1. underdense amorphous InGaZnO$_4$ of density 5.24 g/cm³, Ga atom (bonded to 4 O; 2.73 Å from the defect) at interstitial H (charge -1; as H on metal; nearest metals Ga at 1.6 Å, In at 2.7 Å, Ga at 2.7 Å, Ga at 2.9 Å and Zn at 2.9 Å): HSE06 on r²SCAN geometries (remark: such values missed their lab check; a learned potential made the glass; usually not the lowest form at this charge) ⁷¹Ga QCC (C_Q) 22.1 MHz
2. amorphous mixed oxide of indium, gallium and zinc in the atomic proportions 1:3:2, Ga atom (bonded to 5 O at 1.83 to 2.06 Å), pristine, quenched model 5: LAK on r²SCAN geometries (remark: such values missed their lab check; a learned potential made the glass; the sign means little, as η is near 1) ⁷¹Ga QCC (C_Q) 9.2 MHz
3. amorphous In-Ga-Zn oxide (In:Ga:Zn = 2:2:1), Ga atom (bonded to 4 O; 3.01 Å from the defect) at interstitial H (charge +1; as a hydroxyl; nearest metals Ga at 2.4 Å, Zn at 2.6 Å, In at 2.7 Å, Ga at 2.8 Å and In at 2.9 Å): HSE06 on r²SCAN geometries (remark: such values missed their lab check; a learned potential made the glass) ⁷¹Ga QCC (C_Q) 25.5 MHz
4. amorphous In-Ga-O with In:Ga = 1:2, Ga atom (bonded to 4 O; 3.15 Å from the defect) at interstitial H (charge +1; as a hydroxyl; nearest metals Ga at 2.4 Å, Ga at 2.5 Å, In at 2.6 Å, In at 2.9 Å and In at 3.1 Å): r²SCAN (remark: such values missed their lab check; a learned potential made the glass) ⁷¹Ga QCC (C_Q) 20.8 MHz, η$_Q$ 0.58
5. amorphous In-Ga-O with In:Ga = 1:1, Ga atom (with a share of the trapped electrons; neighbours O at 1.87, 1.87 and 1.96 Å; nearest metal Ga at 2.50 Å; 1.51 Å from the defect) at an O vacancy (charge 0; the missing O was bonded to 3 Ga; nearest metals Ga at 1.5 Å, Ga at 1.7 Å, Ga at 2.5 Å, In at 3.0 Å and Ga at 3.3 Å): LAK on r²SCAN geometries (remark: such values missed their lab check; a learned potential made the glass; the sign means little, as η is near 1) ⁷¹Ga QCC (C_Q) -20.7 MHz, η$_Q$ 0.83
6. amorphous Ga2O3, Ga atom (bonded to 4 O at 1.84 to 1.90 Å) (the lower in coupling of 2 such), defect-free, quenched sample 4: r²SCAN (remark: such values missed their lab check; a learned potential made the glass) ⁷¹Ga QCC (C_Q) 12.4 MHz, η$_Q$ 0.51
7. amorphous mixed oxide of indium, gallium and zinc in the atomic proportions 1:4:1, Ga atom (neighbours O at 1.93, 1.95, 1.98 and 2.02 Å; H at 1.56 Å; nearest metal Ga at 3.01 Å; 1.56 Å from the defect) at interstitial H (charge -1; as H on metal; nearest metals Ga at 1.6 Å, Zn at 2.5 Å, Ga at 2.7 Å, In at 2.9 Å and In at 3.3 Å): HSE06 on r²SCAN geometries (remark: such values missed their lab check; a learned potential made the glass; usually not the lowest form at this charge) ⁷¹Ga QCC (C_Q) -23.1 MHz, η$_Q$ 0.56